DFT results

Be4I5Br3 [P1], -1.5% biaxial strain in the (001) plane | DFT (LDA) | calculated lowest direct band-gap energy E_dir: 4.593 eV
Ag2BaS2 [P-3m1, #164], ε_biax = +3% in the (10-10) plane | DFT-r2SCAN | calculated lowest direct band-gap energy E_dir: 1.180 eV
Si2GeSn [Cm], -1% biaxial strain in the (001) plane | GFN1-xTB (tight binding) | atomic volume: 24 A^3/atom
Sn8CdAu [C222, #21] | DFT-PBEsol (remark: doubtful) | DOS near E_F (about ±0.2 eV): 0.348 states/eV per atom